According to PBEsol ΔSCF on r²SCAN+rVV10 geometries, a surface W atom (bonded to H and 10 W; level with the adsorbate-free surface's top heavy atom; one of 3 alike) beside reacted SiH2(NEt2)2 (split into C8H21N2Si (on W) and H (on W)) on clean W(110) (surface coverage 0.67 nm⁻²) (remark: its lab check passed, but had no case like this; other products may be lower) has a core-level W 4f7/2 binding energy (from the Fermi level, calibrated to one measured line) of 31.22 eV and a core-level W 4f7/2 binding-energy shift (relative to the substrate's own line) of -0.18 eV.